Calculated properties

With scalar-relativistic r2SCAN, we obtain for a pair of neutral Fe and Hf atoms in vacuum (ΔE = E_pair − ΣE_atom, lowest electronic state identified) (remark: not checked against measurements) a potential energy of interaction with the atoms 0.7 Å apart of 661.7 eV, a potential energy of interaction with the atoms 0.8 Å apart of 363.5 eV and a potential energy of interaction with the atoms 0.9 Å apart of 204.5 eV.

With scalar-relativistic CCSD(T), we obtain for a pair of neutral C and Sc atoms in vacuum (ΔE = E_pair − ΣE_atom, lowest electronic state identified) (remark: not checked against measurements) a potential energy of interaction with the atoms 1.4 Å apart of 0.036 eV and a potential energy of interaction with the atoms 1.5 Å apart of -1.281 eV.

With scalar-relativistic CCSD(T), we obtain for a pair of neutral As and Br atoms in vacuum (ΔE = E_pair − ΣE_atom, lowest electronic state identified) (remark: not checked against measurements) a potential energy of interaction with the atoms 1.2 Å apart of 58.13 eV, a potential energy of interaction with the atoms 1.3 Å apart of 37.65 eV, a potential energy of interaction with the atoms 1.4 Å apart of 23.74 eV, a potential energy of interaction with the atoms 1.5 Å apart of 14.34 eV, a potential energy of interaction with the atoms 1.6 Å apart of 8.048 eV and a potential energy of interaction with the atoms 1.8 Å apart of 1.177 eV.

Calculations on a pair of neutral As and Sr atoms in vacuum (ΔE = E_pair − ΣE_atom, lowest electronic state identified) with scalar-relativistic Hartree-Fock (remark: not checked against measurements) yield a potential energy of interaction with the atoms 0.7 Å apart of 625.8 eV, a potential energy of interaction with the atoms 0.8 Å apart of 380.2 eV, a potential energy of interaction with the atoms 0.9 Å apart of 245.3 eV, a potential energy of interaction with the atoms 1 Å apart of 164.1 eV, a potential energy of interaction with the atoms 1.1 Å apart of 111.4 eV and a potential energy of interaction with the atoms 1.2 Å apart of 75.84 eV.

Calculations on an isolated pair of neutral K and In atoms (lowest electronic state found, relative to the separate atoms) with scalar-relativistic r2SCAN (remark: not checked against measurements) yield a potential energy of interaction with the atoms 2 Å apart of 4.139 eV, a potential energy of interaction with the atoms 2.2 Å apart of 1.973 eV, a potential energy of interaction with the atoms 2.4 Å apart of 0.809 eV, a potential energy of interaction with the atoms 2.6 Å apart of 0.198 eV, a potential energy of interaction with the atoms 2.8 Å apart of -0.184 eV and a potential energy of interaction with the atoms 3 Å apart of -0.482 eV.

With scalar-relativistic LDA, we obtain for a pair of neutral Cr and Ta atoms in vacuum (ΔE = E_pair − ΣE_atom, lowest electronic state identified) (remark: not checked against measurements) a potential energy of interaction with the atoms 0.3 Å apart of 9680.7 eV, a potential energy of interaction with the atoms 0.35 Å apart of 6436.2 eV, a potential energy of interaction with the atoms 0.4 Å apart of 4367.0 eV, a potential energy of interaction with the atoms 0.45 Å apart of 3030.9 eV, a potential energy of interaction with the atoms 0.5 Å apart of 2159.1 eV and a potential energy of interaction with the atoms 0.6 Å apart of 1162.6 eV.

With scalar-relativistic LDA, we obtain for a pair of neutral La and Au atoms in vacuum (ΔE = E_pair − ΣE_atom, lowest electronic state identified) (remark: not checked against measurements) a potential energy of interaction with the atoms 1.5 Å apart of 31.56 eV, a potential energy of interaction with the atoms 1.6 Å apart of 18.93 eV, a potential energy of interaction with the atoms 1.8 Å apart of 5.428 eV, a potential energy of interaction with the atoms 2 Å apart of -0.459 eV, a potential energy of interaction with the atoms 2.2 Å apart of -2.916 eV and a potential energy of interaction with the atoms 2.4 Å apart of -3.842 eV.

With scalar-relativistic CCSD(T), we obtain for an isolated pair of neutral Mn and Rh atoms (lowest electronic state found, relative to the separate atoms) (remark: not checked against measurements) a potential energy of interaction with the atoms 1.3 Å apart of 22.34 eV, a potential energy of interaction with the atoms 1.4 Å apart of 13.03 eV, a potential energy of interaction with the atoms 1.6 Å apart of 3.699 eV, a potential energy of interaction with the atoms 1.8 Å apart of 0.099 eV and a potential energy of interaction with the atoms 2 Å apart of -0.993 eV.

With scalar-relativistic CCSD(T), we obtain for a neutral Y atom interacting with a second neutral Y atom in vacuum (ΔE = E_pair − ΣE_atom, lowest electronic state identified) (remark: not checked against measurements) a potential energy of interaction with the atoms 1.6 Å apart of 18.98 eV, a potential energy of interaction with the atoms 1.8 Å apart of 8.144 eV, a potential energy of interaction with the atoms 2 Å apart of 2.881 eV, a potential energy of interaction with the atoms 2.2 Å apart of 0.662 eV, a potential energy of interaction with the atoms 2.4 Å apart of -0.175 eV and a potential energy of interaction with the atoms 2.6 Å apart of -0.645 eV.

Calculations on a pair of neutral Mn and Ta atoms in vacuum (ΔE = E_pair − ΣE_atom, lowest electronic state identified) with scalar-relativistic Hartree-Fock (remark: not checked against measurements) yield a potential energy of interaction with the atoms 0.3 Å apart of 10046.9 eV, a potential energy of interaction with the atoms 0.35 Å apart of 6675.9 eV, a potential energy of interaction with the atoms 0.4 Å apart of 4521.7 eV, a potential energy of interaction with the atoms 0.45 Å apart of 3139.2 eV, a potential energy of interaction with the atoms 0.5 Å apart of 2240.5 eV and a potential energy of interaction with the atoms 0.6 Å apart of 1209.5 eV.

Calculations on a pair of neutral O and Co atoms in vacuum (ΔE = E_pair − ΣE_atom, lowest electronic state identified) with scalar-relativistic MP2 (remark: not checked against measurements) yield a potential energy of interaction with the atoms 0.125 Å apart of 10452.1 eV, a potential energy of interaction with the atoms 0.15 Å apart of 7561.0 eV, a potential energy of interaction with the atoms 0.2 Å apart of 4286.1 eV, a potential energy of interaction with the atoms 0.25 Å apart of 2647.8 eV, a potential energy of interaction with the atoms 0.3 Å apart of 1756.9 eV and a potential energy of interaction with the atoms 0.35 Å apart of 1225.4 eV.

With scalar-relativistic LDA, we obtain for a neutral Ca atom interacting with a second neutral Ca atom in vacuum (ΔE = E_pair − ΣE_atom, lowest electronic state identified) (remark: not checked against measurements) a potential energy of interaction with the atoms 1.8 Å apart of 5.546 eV, a potential energy of interaction with the atoms 2 Å apart of 3.121 eV, a potential energy of interaction with the atoms 2.2 Å apart of 1.973 eV, a potential energy of interaction with the atoms 2.4 Å apart of 1.360 eV, a potential energy of interaction with the atoms 2.6 Å apart of 1.016 eV and a potential energy of interaction with the atoms 2.8 Å apart of 0.648 eV.